DFT results

| Crystal | Space group | System | Functional | Remark | Result |
|---|---|---|---|---|---|
| ZrRuAg2 | P4/mmm | - | DFT-PBEsol | without LO-TO splitting | top optical phonon 212 cm⁻¹ |
| Th2NAsO | P3m1 | (0001)-plane biaxial strain: +1.5%, cell clamped out of plane | DFT (r2SCAN) | - | mean distance to the nearest neighbour 2.502 Å; shortest distance from As to its first shell of neighbours 3.062 Å; longest distance from As to its first shell of neighbours 3.626 Å |
| HfRh | Pm-3m | - | DFT (LDA) | - | density of states within about 0.2 eV of the Fermi level 0.879 states/eV per atom; mean Fermi velocity 5.781 10⁵ m/s |
| Sr4Ir4CdInSi2 | I4mm | - | DFT-PBEsol | - | density of states within about 0.4 eV of the Fermi level 0.413 states/eV per atom |
| HfZr2NbN4 | I4/mmm | - | hybrid DFT (HSE06) | doubtful: it includes the strain energy of another functional's geometry | energy of formation -1.6 eV per atom |
| W10CuAg | Immm | - | OFR2 | doubtful: it includes the strain energy of another functional's geometry | energy of formation 0.4 eV per atom |
| Au3VTe4 | P-43m | in the Ag3VTe4 lattice | DFT (LDA) | - | lowest optical phonon at the zone centre (negative if imaginary) 37.85 cm⁻¹ |
| Pd7Zn | Fm-3m | - | r2SCAN+SOC | - | volume 15 Å³ per atom |
| Zr2InAlC | P4/mmm | - | DFT (r2SCAN) | - | density 6.423 g/cm³; mean distance to the nearest neighbour 2.351 Å; lattice constant a 4.641 Å; lattice constant c 4.037 Å; mean distance from the Zr site to its 2 nearest neighbours 2.320 Å |
| CaMg2P2O8 | P-3 | - | hybrid DFT (HSE06) | - | lowest optical phonon at the zone centre (negative if imaginary) 100.3 cm⁻¹ |
| In3GaAl2N6 | P3m1 | -1.2% biaxial strain in the (0001) plane | optPBE-vdW | - | energy relative to the unstrained cell 3.779 meV/atom; mean in-plane stress, positive in tension -3.657 GPa |
| BaSn2I6 | R-3m | - | rev-vdW-DF2 | doubtful: it includes the strain energy of another functional's geometry | energy of formation -1.2 eV per atom |